RPBE gives NbGaC<sub>2</sub> in P6<sub>3</sub>mc an electron effective mass m* of 0.34 m₀. mBJ gives SiGe5N8 in Pm an electron effective mass m* of 0.33 m₀. DFT-r2SCAN gives ordered Cd<sub>0.75</sub>Zn<sub>0.25</sub>Se in Pm (+2.4% axial strain in the [100] direction) an electron effective mass m* of 0.10 m₀. rev-vdW-DF2 predicts that ordered W<sub>0.5</sub>Mo<sub>0.5</sub>S<sub>1.75</sub>Se<sub>0.25</sub> in Cm ((100) biaxial strain, ε = +2.4%) has an electron effective mass m* of 0.66 m₀. PW91 predicts that TaSbO<sub>5</sub> in I4mm has an electron effective mass m* of 0.82 m₀. SCAN predicts that Al<sub>3</sub>BAs<sub>4</sub> in R3m has an electron effective mass m* of 0.13 m₀. DFT-PBEsol predicts that LuAgS<sub>2</sub> in R-3m has an electron effective mass m* of 0.57 m₀. DFT-PBE predicts that tetragonal ZrOS in P4/nmm ((001) biaxial strain, ε = +1.5%) has an electron effective mass m* of 0.45 m₀. DFT-PBE gives K<sub>4</sub>OI<sub>2</sub> in I4/mmm (+2% biaxial strain parallel to (100), zero out-of-plane strain) (remark: doubtful: the differences between the cells may be largely numerical noise or rounding) an electron effective mass m* of 0.35 m₀. DFT-PBE predicts that ordered GaP<sub>0.25</sub>As<sub>0.75</sub> in Amm2 has an electron effective mass m* of 0.03 m₀. Experimentally, GaP0.25As0.75 (alloy, F-43m) has an electron mass of 0.15 m_e (5.7e+18 carriers per cm³, 300 K, n-type, reflectivity and Faraday rotation). TASK predicts that B3Sb2As in Imm2 (-1.5% biaxial strain in the (001) plane) has an electron effective mass m* of 0.28 m₀. DFT-r2SCAN gives CdMgC2S6 in R-3 (+0.5% biaxial strain in the (0001) plane) an electron effective mass m* of 0.54 m₀.